DFT results

[PBEsol] cubic SnBaO3 (Pm-3m): lowest zone-center optical phonon frequency (negative if imaginary) = 125.0 1/cm
[PBE] Zn4BaSi3 (P4/mmm): lowest zone-center optical phonon frequency (negative if imaginary) = 63.76 1/cm
[CHGNet 0.3.0 (machine-learned potential)] HfO2 (P42/nmc): lowest zone-center optical phonon frequency (negative if imaginary) = -42.59 1/cm
[MACE-MPA-0 (machine-learned potential)] TaTiC2 (Pmmn): lowest zone-center optical phonon frequency (negative if imaginary) = 121.7 1/cm
[PBE+D3(BJ)] ordered Mg0.75Zn0.25O (Cmmm): lowest zone-center optical phonon frequency (negative if imaginary) = 152.7 1/cm
[SevenNet-0 (machine-learned potential)] Ti2TaC2Si (P-6m2): lowest zone-center optical phonon frequency (negative if imaginary) = 53.17 1/cm
[PBEsol] ordered Ge0.25Si0.75 (P3m1), uniaxial strain ∥ [0001]: +1.6%: lowest zone-center optical phonon frequency (negative if imaginary) = 86.20 1/cm
[r2SCAN] NbAs (I41md): lowest zone-center optical phonon frequency (negative if imaginary) = 148.1 1/cm
[PBEsol] Li2PdSe2 (Immm): lowest zone-center optical phonon frequency (negative if imaginary) = -50.56 1/cm
[SevenNet-0 (machine-learned potential)] hcp Sn (P63/mmc), external pressure of 4.5 GPa: lowest zone-center optical phonon frequency (negative if imaginary) = 35.88 1/cm
[PET-OMAD-S (machine-learned potential)] ordered W0.125Mo0.875N (P3m1): lowest zone-center optical phonon frequency (negative if imaginary) = -100.0 1/cm
[PBE] AlAuCu2 (Fm-3m), external pressure of 5 GPa: lowest zone-center optical phonon frequency (negative if imaginary) = 157.0 1/cm
[r2SCAN] Sn2SeTe (P4/mmm), on the lattice of Ge2SeTe: lowest zone-center optical phonon frequency (negative if imaginary) = 33.40 1/cm
[PBEsol] NbN (I41md): lowest zone-center optical phonon frequency (negative if imaginary) = 223.0 1/cm
[PBEsol+D3(BJ)] hexagonal MgB2: lowest zone-center optical phonon frequency (negative if imaginary) = 361.4 1/cm
[SevenNet-l3i5 (machine-learned potential)] ordered GeZr0.5Ti0.5O3 (I4mm): lowest zone-center optical phonon frequency (negative if imaginary) = -163.5 1/cm
[PBEsol] LiC6 (P6/mmm), +3% biaxial strain in the (0001) plane, other dimensions held: lowest zone-center optical phonon frequency (negative if imaginary) = 229.4 1/cm
[PET-MAD-S 1.6 (machine-learned potential)] ordered PbGe0.5Sn0.5 (P3m1): lowest zone-center optical phonon frequency (negative if imaginary) = 18.77 1/cm
[MACE-MPA-0 (machine-learned potential)] TiSiGeNbO8 (I-4m2): lowest zone-center optical phonon frequency (negative if imaginary) = 140.1 1/cm
[PBEsol] ZrHf2Lu (Pmm2): lowest zone-center optical phonon frequency (negative if imaginary) = 69.12 1/cm
[PBEsol] Y3InC (Pm-3m), +1.2% biaxial strain in the (110) plane: lowest zone-center optical phonon frequency (negative if imaginary) = 92.41 1/cm
[rigid-ion Morse (force field)] CaZnFe4O8 (R3m): lowest zone-center optical phonon frequency (negative if imaginary) = 148.5 1/cm
[PBE] alpha-GeTe (R3m), under biaxial strain of -1.5% in the (11-20) plane: lowest zone-center optical phonon frequency (negative if imaginary) = 80.58 1/cm
[SCAN] CuAu-I ordered In0.5Ga0.5As (P-4m2): lowest zone-center optical phonon frequency (negative if imaginary) = 60.81 1/cm